Calculated properties

the reaction 1/2 [ScBr3]2(g) + 4 SiHCl3(g) → ScSi(s) + 3 SiBrCl3(g) + 1/2 H2(g) + 3 HCl(g) / rev-vdW-DF2 (remark: this method missed its lab check, putting depositions too far uphill) / ΔE$_{el}$ for the reaction: 3.75 eV / reaction free energy at 200 °C with each gas at 1 bar: 2.65 eV / reaction free energy at 300 °C with each gas at 1 bar: 2.43 eV / reaction free energy at 400 °C with each gas at 1 bar: 2.22 eV
reaction 6 W(s) + chd(g) → 6 WC(s) + 4 H2(g), chd: 1,3-cyclohexadiene / rev-vdW-DF2 (remark: not checked against measurements) / ΔE$_{el}$ for the reaction: -3.24 eV / reaction free energy at 200 °C with each gas at 1 bar: -5.51 eV / reaction free energy at 300 °C with each gas at 1 bar: -5.78 eV / reaction free energy at 400 °C with each gas at 1 bar: -6.07 eV
reaction Co(EtCp)2(g) + 28 H2O(g) → Co(s) + 14 CO2(g) + 37 H2(g) / r2SCAN+rVV10//rev-vdW-DF2 (remark: this method missed its lab check, putting depositions too far uphill) / ΔE$_{el}$ for the reaction: 16.24 eV / reaction free energy at 200 °C with each gas at 1 bar: -1.38 eV / reaction free energy at 300 °C with each gas at 1 bar: -3.69 eV / reaction free energy at 400 °C with each gas at 1 bar: -6.10 eV
reaction 1/2 [Cu(iPr-amd)]2(g) + 3 Al(C2H5)3(g) → CuAl2(s) + Al(iPr-amd)(C2H5)2(g) + 7/2 C2H4(g) + 7/2 C2H6(g), iPr-amd: N,N'-diisopropylacetamidinate / rev-vdW-DF2 (remark: this method missed its lab check, putting depositions too far uphill) / ΔE$_{el}$ for the reaction: -2.15 eV / reaction free energy at 200 °C with each gas at 1 bar: -4.89 eV / reaction free energy at 300 °C with each gas at 1 bar: -5.43 eV / reaction free energy at 400 °C with each gas at 1 bar: -5.95 eV
reaction Ir(hfac)(CO)2(g) + 10 H2O(g) → Ir(s) + 7 CO2(g) + 15/2 H2(g) + 6 HF(g), hfac: hexafluoroacetylacetonate / RPBE//rev-vdW-DF2 (remark: this method missed its lab check, putting depositions too far uphill) / ΔE$_{el}$ for the reaction: -1.45 eV / reaction free energy at 200 °C with each gas at 1 bar: -8.59 eV / reaction free energy at 300 °C with each gas at 1 bar: -9.74 eV / reaction free energy at 400 °C with each gas at 1 bar: -10.92 eV
reaction Ti(N(CH3)2)2Cl2(g) + 8 SiH2I2(g) → TiSi2(s) + 4 SiI4(g) + 2 CH3NCH2(g) + 2 SiH3Cl(g) + 6 H2(g) / rev-vdW-DF2 (remark: this method missed its lab check, putting depositions too far uphill) / ΔE$_{el}$ for the reaction: 2.60 eV / reaction free energy at 200 °C with each gas at 1 bar: -0.08 eV / reaction free energy at 300 °C with each gas at 1 bar: -0.53 eV / reaction free energy at 400 °C with each gas at 1 bar: -1.00 eV
reaction Pt(CH2CHCH2)2(g) → Pt(s) + 7/2 C(s) + 5/2 CH4(g) / r2SCAN+rVV10//rev-vdW-DF2 (remark: this method missed its lab check, putting depositions too far uphill) / ΔE$_{el}$ for the reaction: -4.31 eV / reaction free energy at 200 °C with each gas at 1 bar: -5.14 eV / reaction free energy at 300 °C with each gas at 1 bar: -5.29 eV / reaction free energy at 400 °C with each gas at 1 bar: -5.44 eV
reaction Co(EtCp)2(g) + Al(CH3)3(g) → CoAl(s) + 19/9 cyclo[C(CHCH3)CHCHCHCH](g) + 11/18 H2(g) + 20/9 CH4(g) / rev-vdW-DF2 (remark: this method missed its lab check, putting depositions too far uphill) / ΔE$_{el}$ for the reaction: -0.28 eV / reaction free energy at 200 °C with each gas at 1 bar: -2.14 eV / reaction free energy at 300 °C with each gas at 1 bar: -2.49 eV / reaction free energy at 400 °C with each gas at 1 bar: -2.83 eV
deposition of solid W from one WOF$_4$(g) and 2 H$_2$O(g), releasing 3/2 O$_2$(g) and 4 HF(g) / optB88-vdW//rev-vdW-DF2 (remark: this method missed its lab check, putting depositions too far uphill) / ΔE$_{el}$ for the reaction: 9.67 eV / reaction free energy at 200 °C with each gas at 1 bar: 7.94 eV / reaction free energy at 300 °C with each gas at 1 bar: 7.61 eV / reaction free energy at 400 °C with each gas at 1 bar: 7.28 eV
reaction Zr(N(CH3)2)3Cp(g) + 9/2 SiH2Cl2(g) → ZrSi2(s) + 3 CH3NCH2(g) + 5/2 SiCl2(g) + 5/2 C2H4(g) + 3/2 H2(g) + 4 HCl(g) / rev-vdW-DF2 (remark: this method missed its lab check, putting depositions too far uphill) / ΔE$_{el}$ for the reaction: 10.28 eV / reaction free energy at 200 °C with each gas at 1 bar: 4.27 eV / reaction free energy at 300 °C with each gas at 1 bar: 3.12 eV / reaction free energy at 400 °C with each gas at 1 bar: 1.97 eV
reaction 4 Ru(Me-amd)2(CO)2(g) + 3 SiCl4(g) + 10 H2(g) → Ru4Si3(s) + 8 CH3NCCH2(g) + 4 C2H4(g) + 8 CO(g) + 12 HCl(g) + 8 NH3(g), Me-amd: N,N'-dimethylacetamidinate / optB88-vdW//rev-vdW-DF2 (remark: this method missed its lab check, putting depositions too far uphill) / ΔE$_{el}$ for the reaction: 26.09 eV / reaction free energy at 200 °C with each gas at 1 bar: 7.40 eV / reaction free energy at 300 °C with each gas at 1 bar: 3.72 eV / reaction free energy at 400 °C with each gas at 1 bar: 0.08 eV
reaction MoO2Br2(g) + 3/2 Si2Cl6(g) + 13/2 H2(g) → MoSi2(s) + SiBr2(g) + 9 HCl(g) + 2 H2O(g) / r2SCAN+rVV10//rev-vdW-DF2 (remark: this method missed its lab check, putting depositions too far uphill) / ΔE$_{el}$ for the reaction: 6.06 eV / reaction free energy at 200 °C with each gas at 1 bar: 3.98 eV / reaction free energy at 300 °C with each gas at 1 bar: 3.49 eV / reaction free energy at 400 °C with each gas at 1 bar: 3.01 eV